First-principles data

Calculations on the V_Hf defect in monoclinic HfO2 (space group P21/c, monoclinic) (net spin 1 μB at charge -1 and 0 μB at charge -2, in a metastable form at charge -2) with r2SCAN + one-dimensional multiphonon theory with HSE06 coupling (remark: one charge is never the lowest (negative U); one vibration describes it poorly; depends on where the coupling is taken; such values missed their lab check badly, and real capture can be far faster) yield an electron capture cross section by direct multiphonon emission at room temperature for the defect in charge state -1 of 8.8e-20 cm².
Calculations on the K_Ga defect in α-GaN (net spin 0 μB at charge +2 and 1 μB at charge +1) with r2SCAN + one-dimensional multiphonon theory with HSE06 coupling (remark: the spin is unsure; may be a broken-symmetry spin state; one charge would lose its carrier to a band; such values missed their lab check badly, and real capture can be far faster) yield a σp(T = 300 K) for direct multiphonon capture of a hole at a defect of charge +1 of 7.4e-19 cm².
Calculations on the S_C defect in 4H-SiC (on the hexagonal site of C, net spin 1 μB at charge +1 and 0 μB at charge 0) with r2SCAN + one-dimensional multiphonon theory with HSE06 coupling (remark: near or past the s-wave limit, so it only shows fast capture; such values missed their lab check badly, and real capture can be far faster) yield an electron capture cross section by direct multiphonon emission at room temperature for the defect in charge state +1 of 3.5e-13 cm².